Computed values

At the PBEsol ΔSCF on r²SCAN+rVV10 geometries level, a C atom (bonded to 2 H, C and Al; C-C 1.54 Å, C-Al 1.98 Å) of intact adsorbed AlEt3 on monoclinic ZrO2(-111) hydroxylated to 4.5 bridged OH groups/nm² (0.75 nm⁻² coverage) (remark: its lab check passed, but had no case like this; a bond of the surface opens) shows a C 1s BE (vs. E_vac of the adsorbate-free surface, one-point calibration to experiment) of 287.75 eV.
According to r2SCAN, an In atom (bonded to 5 O; 3.19 Å from the defect) at an O vacancy holding one H (charge +1; as H on metal; the missing O was bonded to 1 In and 2 Ga; nearest metals Ga at 1.7 Å, In at 2.2 Å, Ga at 2.4 Å, In at 3.2 Å and Ga at 3.6 Å) in amorphous indium-gallium oxide (1:2 In:Ga) (remark: such values missed their lab check, which had only other elements; a learned potential made the glass) has a ¹¹⁵In quadrupolar coupling constant C_Q of -299 MHz and a η (EFG) of 0.35.
According to PBEsol (partly with r²SCAN force constants) + T-matrix and Boltzmann transport, a zinc-on-gallium substitution in α-gallia (space group R-3c, no. 167) (1 × 10^20 defects per cm^3, each with charge +1 and 2 unpaired electrons, no scattering by free carriers, mean over crystal directions) (remark: the same calculation in r2SCAN missed its lab check on dopants that give free carriers; the defect's scattering is probably a little low; leaves out scattering by the defect's spin or reorientation; the change in the bonds probably reaches beyond the atoms calculated; sensitive to a small gap between the defect's levels) has a phonon thermal conductivity degradation (T = 300 K) of 7.7 % and a defect contribution to the thermal resistivity at 300 K of 5.5 m K/kW.
At the PBEsol level, randomly placed In atoms on Al sites in cubic Al (aluminum) (space group Fm-3m, no. 225) (c = 5.8/100 per lattice site) shows a Fermi-level DOS per atom of 0.42 states/(eV atom).
At the BEEF-vdW on rev-vdW-DF2 geometries level, an ordered monolayer of the amine C8H19N (R-NH2 → RNH2*, R = octyl) on bare WC(0001), ending in W (4.55 molecules per nm², 1 per cell) (remark: this kind of calculation missed its lab check; such changes were mostly too negative) shows a ΔΦ of -2.75 eV.
At the HSE06 on r²SCAN+rVV10 geometries level, CuAlP2S6 (monolayer, CuInP2S6-type) (relaxed from a polar starting point, upward polarization) (remark: not checked against measurements; another form is lower than the polar one) shows an E_VBM(K) − E_vac (top side) of -6.382 eV and a CBM energy at the Γ point referenced to the top-surface vacuum level of -3.007 eV.
At the r2SCAN level, a Si dangling bond (backed by three N) with added SH near the interface of Si3N4 on the polar faces of GaN (5.1 Å into the amorphous Si3N4 from interface 2, the N face, (000-1), of GaN against Si3N4) (remark: one site in one model; a metastable level in HSE06; a lower structure may be missing; the defect moves or rebonds away from this site; the carrier is trapped on other atoms nearby; the same calculation in HSE06 missed its lab check) shows a thermodynamic charge transition level ε(+1/0) referenced to the GaN valence band maximum of 0.59 eV.
At the r²SCAN-D4/SMD//B3LYP-D4 with no outer waters level, ligand exchange between [WO3(OH)]⁻ and C4H6O5 yielding [WO2(C4H4O5)(OH)]⁻ and H2O in aqueous solution (ligand, in any protonation state: L-malate) (remark: not checked against measurements, and ωB97M-V/SMD's mean absolute error on binding constants is 9.3 log units) shows a decimal logarithm of the equilibrium constant K at 25 °C of 8.1.